Formula & Symmetry & System & Method & Theoretical band gap E$_g$ [eV] & expt. \\
\hline
trigonal Tl$_2$Bi$_2$SnO$_6$ & P-3 & - & HSE06 & 2.3 & - \\
cubic KNbCl$_6$ & F-43m & - & DD-r2SCANH with spin-orbit coupling & 4.5 & - \\
monoclinic TaSeS & P2$_1$/m & - & r²SCAN & 0.0 & TaSeS (phase not stated): band gap 0 eV (a metal, no gap) \\
hexagonal Li$_2$ZnMo$_2$N$_4$ & P6$_3$mc & - & HSE06 & 1.1 & - \\
monoclinic Li$_2$HgBeF$_6$ & C2 & - & HSE06 & 5.4 & - \\
Br2 Cs1 In1 S1 & #64 & - & DD-RSH-CAM with spin-orbit coupling & 5.1 & - \\
tetragonal Li$_2$CN$_2$ & I4/mmm & - & HSE06 & 4.9 & - \\
NaCa3SbTe5 & Cm & start: r²SCAN & GW (G0W0 from r2SCAN) & 2.1 & - \\
monoclinic Hg$_2$NbCl$_7$ & Cc & - & r²SCAN & 2.2 & - \\
rhombohedral GaBr$_3$Cl$_6$ & R32 & - & HSE06 & 2.8 & - \\
monoclinic ZrBr$_4$ & P2/c & - & r2SCAN+rVV10 & 3.1 & - \\
orthorhombic LuGa$_5$ & Cmmm & - & r²SCAN & 0.0 & - \\